[r2SCAN+rVV10] NbIBr₃ (Immm), (112)-oriented surface: E_surf = 0.21 J m-2
[r2SCAN] ZrO2 (P42/nmc), (102) surface: E_surf = 1.46 J m-2; vs experiment: ZrO2 (tetragonal, P42/nmc): mean surface energy = 0.9 J/m² (powder, nanostructure, surface enthalpy, nanocrystalline, area from XRD crystallite size, oxide melt solution calorimetry)
[r2SCAN+rVV10] Y₃ScO₆ (R3), (112̄3)-oriented surface: E_surf = 1.73 J m-2
[r2SCAN+rVV10] CuBe₂GaTe₄ (I4̄), (102)-oriented surface: E_surf = 0.55 J m-2
[r2SCAN] Sc₈C₃N (R3̄m), (101̄7)-oriented surface: E_surf = 1.70 J m-2
[r2SCAN+D4] MoSeS (R3m), (0001) surface: E_surf = 0.16 J m-2
[r2SCAN+rVV10] TlIn₃Se₄ (I422), (110)-oriented surface (remark: may be polar): E_surf = 0.65 J m-2
[r2SCAN] RbHfF5 (Cmce), (100) surface: E_surf = 0.22 J m-2
[r2SCAN] CaCu₂O₂ (Pnma), (010)-oriented surface (remark: may be polar): E_surf = 1.02 J m-2
[r2SCAN] 3C-SiC (F-43m), (111) surface (remark: may be polar): E_surf = 4.25 J m-2; vs experiment: SiC (phase not stated): mean surface energy = 2.8 J/m² (ceramic)
[r2SCAN+rVV10] imiterite (Ag2HgS2) (P21/c), (10-1) surface: E_surf = 0.55 J m-2
[r2SCAN] Cu3AsSe2S2 (C2), (210) surface: E_surf = 0.31 J m-2
[r2SCAN] TiWC2 (R-3m), (10-14) surface: E_surf = 1.49 J m-2
[r2SCAN] LaNiIn₄ (Cmcm), (112)-oriented surface, spin polarisation off: E_surf = 0.84 J m-2
[r2SCAN] Na₄IrO₅ (I4), (112)-oriented surface (remark: may be polar): E_surf = 0.68 J m-2
[r2SCAN] Ti₇Ni₆ (R3̄m), (101̄7)-oriented surface: E_surf = 2.29 J m-2
[r2SCAN] BaPbTeO6 (P312), (10-11) surface (remark: may be polar): E_surf = 0.80 J m-2
[r2SCAN] RaSrZr2O6 (P4/mmm), (201) surface (remark: perhaps lowered by a distortion): E_surf = 1.19 J m-2
[r2SCAN+rVV10] BaAg₂SiS₄ (I4̄2m), (101)-oriented surface: E_surf = 0.64 J m-2
[r2SCAN] La2GdSi2 (P4/mbm), (210) surface: E_surf = 1.14 J m-2
[r2SCAN] DyHfB₄ (P6/mmm), (0001)-oriented surface: E_surf = 2.85 J m-2
[r2SCAN] Ti₆TlBi (Pm3̄), (201)-oriented surface: E_surf = 1.54 J m-2
[r2SCAN+rVV10] PbCu₂CdTe₃S (Cm), (111)-oriented surface: E_surf = 0.43 J m-2
[r2SCAN] LiSc₃O₄ (I4/mmm), (001)-oriented surface: E_surf = 1.12 J m-2